Computed values

When atomic chlorine adsorbed on the clean (111) facet of Ni (coverage of 1.20 nm⁻²) is calculated with RPBE, the shortest adsorbate–surface Cl–Ni distance is 2.32 Å. We ran rev-vdW-DF2 on Ni(tmeda)Cl2 adsorbed on Ni-terminated δ-Ni2Si(100) (axes b < a < c) (tmeda: tetramethylethylenediamine) and found that its shortest Cl-Ni distance (adsorbate Cl, surface Ni) is 2.22 Å, its adsorbate Ni–N bond length is 2.02 Å, its longest C–N bond in the adsorbed species is 1.49 Å, its carbon–carbon bond length in the adsorbate is 1.51 Å and its longest Ni–Cl bond in the adsorbed species is 2.22 Å. We ran r²SCAN+rVV10 on TiCl₄ on clean NiO(100) (associative (non-dissociative) adsorption at 0.73 nm⁻²) (remark: no Hubbard U) and found that its shortest adsorbate–surface Cl–Ni distance is 2.42 Å, its shortest adsorbate–surface Ti–O distance is 1.79 Å and its largest change in titanium-chlorine bond length on adsorption is 0.158 Å.